1. GeS₂-II: DFT-PBEsol calculated lowest direct bandgap 2.620 eV